We ran rev-vdW-DF2 on the reaction Mo(PhEt)2* → Mo(cyclo[C(CHCH3)CHCHCHCHCH])(PhEt)* + H* on Mo(110) precovered with 9.1 O per nm² (1.75 nm² cell, PhEt: ethylbenzene) (remark: this method puts whole depositions too far uphill; includes a transfer of charge that depends on the cell, and is probably overstated) and found that its reaction energy at infinite separation of the adsorbed species is -1.73 eV. When the reaction Ru(CH2CHCHCH2)(PhEt)* + O* → Ru(CH2CHCHCH)(PhEt)* + OH* on Ru(10-11) (PhEt: ethylbenzene) is calculated with RPBE//rev-vdW-DF2 (remark: this method puts whole depositions too far uphill), the reaction energy at infinite separation of the adsorbed species is 0.59 eV.